Compound	Symmetry	Method	Result
Ca₂AlTiO₅	Cc	HSE06	calculated band gap 1.94 eV
ordered Mg₀.₅Zn₁.₅Cu	Cmcm	r2SCAN	unscreened plasma energy of free electrons 6.91 eV; least unscreened plasma energy over polarisations 5.88 eV; lowest plasmon 11.73 eV; plasmonic quality −ε1/ε2 at 633 nm 0.94; sunlight absorbed by an opaque piece 20 %; daylight through a 10 nm film 20 %
YPd₃Au₄	Immm	r2SCAN	unscreened plasma energy of free electrons 4.36 eV; least unscreened plasma energy over polarisations 3.54 eV; sunlight absorbed by an opaque piece 40 %; daylight through a 10 nm film 24 %; width of hyperbolic range 0.00 eV; mean interband ε2 from 800 to 2500 nm 36
CaYGa₃	Cmcm	r2SCAN	plasma frequency 2.51 eV; rms Fermi velocity 3.15 ×10⁵ m/s; resistivity times mean free path 27.5 ×10⁻¹⁶ Ω m²; lowest plasma frequency 1.61 eV; highest plasma frequency 3.34 eV; resistivity times mean free path along best axis 17.0 ×10⁻¹⁶ Ω m²